Computed values

We ran GGA-PBEsol on Sc2TaC2 in C2/c, no. 15 and found that its density of states within about 0.2 eV of the Fermi level is 0.422 states/eV per atom, its shear modulus (Hill average) is 112.3 GPa, its Young's modulus (Hill average) is 269.6 GPa, its Poisson's ratio (Hill average) is 0.201, its longitudinal speed of sound in a polycrystal is 6.594 km/s and its transverse speed of sound in a polycrystal is 4.034 km/s.

When SnReS2Se2 in P-6m2, no. 187 is calculated with DFT-LDA, the density of states within about 0.2 eV of the Fermi level is 0.441 states/eV per atom.

We ran MS-B86bl on rock-salt indium nitride in Fm-3m, no. 225 and found that its density of states within about 0.2 eV of the Fermi level is 0.033 states/eV per atom.

When VWRh6 in P4/mmm is calculated with DFT-LDA, the density of states within about 0.2 eV of the Fermi level is 0.667 states/eV per atom.

When TaAuCo in P6_3/mmc, no. 194 is calculated with HSE06 hybrid DFT (remark: doubtful), the density of states within about 0.2 eV of the Fermi level is 0.719 states/eV per atom.

We ran PBEsol+SOC on europium disilicide (EuSi2) in P6/mmm, no. 191 (remark: not the ground state) and found that its density of states within about 0.2 eV of the Fermi level is 0.987 states/eV per atom, its largest spin moment on one atom is 6.389 μB and its largest orbital moment on one atom, in size is 0.314 μB.

When TiNbCuAl5 in P4/mmm is calculated with GGA-PBEsol, the density of states within about 0.2 eV of the Fermi level is 0.736 states/eV per atom, the shear modulus (Hill average) is 74.37 GPa, the Young's modulus (Hill average) is 186.0 GPa, the elastic constant C11 is 194.5 GPa, the elastic constant C12 is 122.5 GPa and the elastic constant C13 is 68.26 GPa.

When white tin (tin) ((110)-plane biaxial strain: +2%) is calculated with PBEsol+D3(BJ), the density of states within about 0.2 eV of the Fermi level is 0.460 states/eV per atom, the mean Fermi velocity is 12.82 10⁵ m/s, the Drude plasma energy (mean over directions) is 9.131 eV, the resistivity times mean free path, ρλ (mean over directions) is 8.374 10⁻¹⁶ Ω m², the energy relative to the unstrained cell is 7.049 meV/atom and the mean in-plane stress, positive in tension is 2.186 GPa.

When Ti4LiCu in Cmmm, no. 65 is calculated with r2SCAN meta-GGA, the density of states within about 0.2 eV of the Fermi level is 0.671 states/eV per atom.

We ran r2SCAN meta-GGA on RuRh3 in P63/mmc and found that its density of states within about 0.2 eV of the Fermi level is 1.380 states/eV per atom.

We ran GGA-PBEsol on Lu2RuNi3 in R-3m, no. 166 and found that its density of states within about 0.2 eV of the Fermi level is 0.936 states/eV per atom.

We ran HSE12 on Fe2Co3 in I4/mmm, no. 139 and found that its density of states within about 0.2 eV of the Fermi level is 0.174 states/eV per atom, its spin polarisation near the Fermi level is 17.84 % and its largest spin moment on one atom is 3.288 μB.

We ran HSEsol+SOC on Zr3TiO in Pm-3m, no. 221 and found that its density of states within about 0.2 eV of the Fermi level is 0.645 states/eV per atom, its shear modulus (Hill average) is 90.22 GPa, its Young's modulus (Hill average) is 225.4 GPa, its elastic constant C11 is 259.4 GPa, its elastic constant C12 is 94.93 GPa and its elastic constant C44 is 95.99 GPa.

We ran WC on Ti2TaNbN4 in P3m1, no. 156 and found that its density of states within about 0.2 eV of the Fermi level is 0.417 states/eV per atom.

When ZrNbRu2 in P4/mmm, no. 123 is calculated with GGA-PBEsol, the density of states within about 0.2 eV of the Fermi level is 0.948 states/eV per atom and the mean Fermi velocity is 2.906 10⁵ m/s.

When Ta5V in Cmmm (+2.25% biaxial strain in the (010) plane) is calculated with HISS, the density of states within about 0.2 eV of the Fermi level is 0.932 states/eV per atom, the energy relative to the unstrained cell is 14.20 meV/atom and the mean in-plane stress, positive in tension is 4.764 GPa.

When Lu3TlC in Pm-3m, no. 221 is calculated with rev-vdW-DF2, the density of states within about 0.2 eV of the Fermi level is 0.114 states/eV per atom.

We ran PBEsol+SOC on PtAlGe in F-43m, no. 216 (in the PtAlSn lattice) and found that its density of states within about 0.2 eV of the Fermi level is 0.361 states/eV per atom and its mean Fermi velocity is 8.117 10⁵ m/s.

When CdI2-type zirconium ditelluride (+4.5% uniaxial strain parallel to [1-100]) is calculated with LDA (VWN), the density of states within about 0.2 eV of the Fermi level is 0.308 states/eV per atom and the mean Fermi velocity is 3.883 10⁵ m/s.

When zirconium carbosulfide MAX phase is calculated with DFT-LDA, the density of states within about 0.2 eV of the Fermi level is 0.215 states/eV per atom.

We ran GGA-PBEsol on MgZn2SbS4 in I-42m, no. 121 and found that its density of states within about 0.2 eV of the Fermi level is 0.703 states/eV per atom.

We ran r2SCAN+rVV10 on hexagonal zirconium monoxide in P-62m, no. 189 (+3.6% shear deformation between [0001] and [1-100]) and found that its density of states within about 0.2 eV of the Fermi level is 0.030 states/eV per atom, its energy relative to the unstrained cell is 7.409 meV/atom and its shear stress is 5.155 GPa.

We ran r2SCAN meta-GGA on RhPtZnIn in Pmmm and found that its density of states within about 0.2 eV of the Fermi level is 0.249 states/eV per atom, its mean Fermi velocity is 6.562 10⁵ m/s, its Drude plasma energy (mean over directions) is 5.095 eV and its resistivity times mean free path, ρλ (mean over directions) is 16.14 10⁻¹⁶ Ω m².

When TiHf2NbC2 in Pm, no. 6 is calculated with HSE06 hybrid DFT, the density of states within about 0.2 eV of the Fermi level is 0.447 states/eV per atom.

When Pt3In2Cu in P-3m1, no. 164 (in the Pt3Ag2Cu lattice) is calculated with HSE06 hybrid DFT, the density of states within about 0.2 eV of the Fermi level is 0.433 states/eV per atom.

When WPtCu in P4/nmm, no. 129 is calculated with GAM, the density of states within about 0.2 eV of the Fermi level is 0.409 states/eV per atom.

We ran r2SCAN meta-GGA on YCu3Zn2 in Cmmm, no. 65 and found that its density of states within about 0.2 eV of the Fermi level is 0.531 states/eV per atom, its Drude plasma energy (mean over directions) is 5.919 eV and its resistivity times mean free path, ρλ (mean over directions) is 9.555 10⁻¹⁶ Ω m².

When V2Pt in Fmmm, no. 69 is calculated with GGA-PBEsol, the density of states within about 0.2 eV of the Fermi level is 1.177 states/eV per atom and the mean Fermi velocity is 2.832 10⁵ m/s.

We ran DFT-LDA on B11 TiAg in P4/nmm and found that its density of states within about 0.2 eV of the Fermi level is 0.519 states/eV per atom and its mean Fermi velocity is 3.668 10⁵ m/s.

When BaAg2GaGe in I-4m2, no. 119 is calculated with LDA+SOC, the density of states within about 0.2 eV of the Fermi level is 0.541 states/eV per atom.

We ran MS2 on Ti5Fe in P4/mmm, no. 123 and found that its density of states within about 0.2 eV of the Fermi level is 1.134 states/eV per atom.

We ran SCAN+rVV10 on Ti2PdNi3Al2 in P-4m2 (+4.5% shear strain between [001] and [100]) and found that its density of states within about 0.2 eV of the Fermi level is 0.690 states/eV per atom, its energy relative to the unstrained cell is 4.626 meV/atom and its shear stress is 3.268 GPa.